PBEsol+D3(BJ) gives CsRb2Na3Sb2 (R-3m) an electron effective mass of 0.11 electron masses.

HSE06 predicts that Ca4Zr3PbO12 (Im-3m) has an electron effective mass of 0.36 electron masses.

r2SCAN predicts that In2AlAs2P (Cm) has an electron effective mass of 0.08 electron masses.

PBEsol predicts that LiInP (P-3m1) has an electron effective mass of 0.35 electron masses.

TASK predicts that SrAg2SeTe (P3m1) has an electron effective mass of 0.20 electron masses.

mBEEF gives GaAlAsSb (P3m1) an electron effective mass of 0.15 electron masses.

MS-B86bl predicts that Cs6OPo2 (P-3m1) has an electron effective mass of 0.28 electron masses.

r2SCAN predicts that YLu3O8 (Cm) has an electron effective mass of 4.11 electron masses.

r2SCAN gives Y2MoO6 (I-42m) an electron effective mass of 2.88 electron masses.

WC gives Pb3SnTe4 (C2/m) (remark: doubtful) an electron effective mass of 0.12 electron masses.

PBEsol predicts that P2Te5 (Fdd2) has an electron effective mass of 0.34 electron masses.

PBEsol gives BeZnS2 (Cm) an electron effective mass of 0.40 electron masses.